r2SCAN run on a Ga vacancy with added 3 H near the interface of amorphous SiO2 on amorphous InGaZnO4 (model 2), 2.4 Å into the amorphous InGaZnO4 from interface 1 (remark: one site in one model; this method missed its lab check) finished: O-H bond length (charge state 0) = 0.984 Å, harmonic O-H stretch wavenumber (charge state 0) = 3392 cm-1, anharmonic O-H stretch wavenumber (charge state 0) = 3122 cm-1, harmonic O-D stretch wavenumber (charge state 0) = 2469 cm-1, anharmonic O-D stretch wavenumber (charge state 0) = 2328 cm-1
RPBE//rev-vdW-DF2 run on dissociation of adsorbed BC into adsorbed B and C on the Al-terminated (100) surface of RuAl (remark: not checked against measurements) finished: reaction energy (each species adsorbed separately) = 1.20 eV
r2SCAN run on TaAl₃ intermetallic (space group I4/mmm), brittle cleavage parallel to the (100) crystallographic plane, D022 structure, cut between atomic planes 1.92 Å apart, with Ta and Al outermost on both sides (remark: not checked against measurements) finished: relaxed work of separation (both faces together, in the 1×1 cell) = 4.32 J/m², rigid work of separation (both faces together, unrelaxed) = 4.42 J/m², peak traction (in rigid separation) = 32.1 GPa, opening at the peak traction = 0.65 Å, rigid work of separation per broken bond = 0.56 eV
LAK on r²SCAN geometries run on amorphous mixed oxide of indium, gallium and zinc in the atomic proportions 1:1:2, Zn atom (neighbours O at 1.86, 1.88 and 2.00 Å; nearest metal Zn at 3.00 Å; 1.99 Å from the defect) at an O vacancy (charge +1; the missing O was bonded to 2 In and 2 Zn; nearest metals Zn at 2.0 Å, In at 2.1 Å, In at 2.3 Å, Zn at 2.5 Å and In at 3.2 Å) (remark: a learned potential made the glass; this form is never the stable one in HSE06) finished: net s spin on the atom (in its PAW sphere) = 0.007 electrons, net p spin on the atom (in its PAW sphere) = 0.017 electrons, net d spin on the atom (in its PAW sphere) = 0.015 electrons
LAK on r²SCAN geometries run on InGaZnO₄ with an amorphous structure, O atom (neighbours Ga at 1.85 Å (which has 4 O), In at 2.15 Å (6 O), In at 2.37 Å (4 O), In at 2.44 Å (4 O); 3.06 Å from the defect) at an O vacancy (charge 0; the missing O was bonded to 2 In and 1 Zn; nearest metals In at 1.7 Å, In at 2.0 Å, Zn at 2.6 Å, Ga at 3.4 Å and Ga at 3.7 Å) (remark: such values missed their lab check; a learned potential made the glass) finished: quadrupole coupling C_Q of ¹⁷O = 3.48 MHz, field-gradient asymmetry η = 0.76
HSE06 run on diamond cubic Si (space group Fd-3m), Nb on Si's site, in its lowest form at each charge finished: isotropic principal value of the elastic dipole (positive if it expands the crystal) (charge -1, Fermi level at the valence band top) = 6.1 eV
r²SCAN+rVV10 run on clean Pt(111), etch step SF6(g) → 3 F (each on 1 Pt) + SF3 (near the surface, with no covalent bond to it), where the SF3 is held as a cation (SF6 breaking its S-F bond), 1.07 nm² cell (remark: a structure isn't fully relaxed) finished: Bader charge of the reacting S atom at the transition state = 3.05 e, Bader charge of the reacting F atom at the transition state = -0.56 e
PBE0-D3(BJ)//ωB97X-D3(BJ) run on gas-phase protolysis MoOCl4 + HN(CH3)2 → MoO(N(CH3)2)Cl3 + HCl (remark: the same calculation in ωB97M-V missed its lab check on activation energies) finished: activation enthalpy at 298 K (from separated reactants, singlet path) = 16.5 kJ/mol
transition-state theory on RPBE with r²SCAN+rVV10's prefactor run on single copper adatom on W(110) whose surface layer is a quarter Sn (remark: not checked against measurements; the added element's arrangement is assumed) finished: rate per path of hopping in the easiest direction (25 °C) = 27 s⁻¹, rate per path of hopping in the easiest direction (100 °C) = 4700 s⁻¹, rate per path of hopping in the easiest direction (250 °C) = 1.7e+06 s⁻¹, rate per path of hopping in the easiest direction (400 °C) = 4.4e+07 s⁻¹
rev-vdW-DF2 run on clean Mo(110), ordered monolayer of the sulfonic acid C8H18O3S (R-SO3H → RSO3* + ½ H2, R = octyl), 4.09 molecules per nm², 2 per cell (remark: this kind of calculation missed its lab check; such tilts were far too large) finished: mean tilt of the tails from the surface normal = 41.5 degrees
ωB97X-D3(BJ) run on gaseous c-C4F8, name: octafluorocyclobutane finished: Hirshfeld charge on each F atom = -0.06 e, Hirshfeld charge on each C atom = 0.11 e
PBEsol on r²SCAN+rVV10 geometries run on rutile TiO2 with 1 Al for Ti and 1 Ta for Ti in 8 formula units, lowest arrangement found, (110) film clamped to the lattice of MoO2, space group Cm, the ideal rutile cell's axes a ≤ b (remark: not checked against measurements; for one orientation of the dopants) finished: mean Born effective charge of Ti along a = 5.42 e, mean Born effective charge of Ti along b = 5.42 e, mean Born effective charge of Ti along c = 6.84 e, mean Born effective charge of Al along a = 3.37 e, mean Born effective charge of Al along b = 3.37 e, mean Born effective charge of Al along c = 4.09 e
PBE0-D3(BJ) run on gaseous [SiMe2]2 finished: Si-C distance (centre to ligand) = 1.875 Å, intrinsic atomic orbital charge on the central Si = 0.49 e, Bader charge on the central Si = 1.91 e, distance between the two central atoms = 2.141 Å
transition-state theory with Eckart tunneling on PW6B95-D3(BJ)//ωB97X-D3(BJ) run on gas-phase oxidative addition MoCp2 + SiH4 → MoH(SiH3)Cp2 (remark: the same calculation in ωB97M-V missed its lab check on rates; spin-contaminated; needs a change of spin, so may be far slower; may be far slower at low pressure) finished: log10 of the rate constant in cm³ molecule⁻¹ s⁻¹ (100 °C, singlet path, high-pressure limit) = -17.3, log10 of the rate constant in cm³ molecule⁻¹ s⁻¹ (200 °C, singlet path, high-pressure limit) = -16.4, log10 of the rate constant in cm³ molecule⁻¹ s⁻¹ (300 °C, singlet path, high-pressure limit) = -15.7, log10 of the rate constant in cm³ molecule⁻¹ s⁻¹ (400 °C, singlet path, high-pressure limit) = -15.3
rev-vdW-DF2 run on the reaction CH3C(O)CHC(O)CH2O* → CH3C(O)CHC(O)CHO* + H* on Cu(111) (remark: not checked against measurements) finished: reaction energy (each species adsorbed separately) = 0.37 eV
LAK + Boltzmann transport with a constant mean free path run on CaRhIn₄ intermetallic (space group Pmma), r2SCAN structure, axes b < c < a (remark: the same calculation in r2SCAN missed its lab check) finished: apparent carrier density from the size of the mean Hall coefficient at 295 K = 0.933 ×10²² cm⁻³, Hall mobility at 295 K per nm of mean free path = 2.29 cm²/(V s)